Computed values

Calculations on FeB-type YPt in Pnma with r²SCAN yield an atomic volume of 22 Å3/atom.